At the r²SCAN-D4//ωB97X-D3(BJ) level, the gas-phase dissociative electron attachment e⁻ + Rh(hfac)(CO) → Rh(hfac)⁻ + CO (hfac: hexafluoroacetylacetonato) (remark: not checked against measurements) shows a thermochemical threshold energy at 0 K of 0.58 eV.
According to B2GP-PLYP-D3(BJ)//ωB97X-D3(BJ), the gas-phase dissociative electron attachment e⁻ + GeMeI2 → GeMeI⁻ + I (remark: not checked against measurements) has a thermochemical threshold energy at 0 K of 0.29 eV.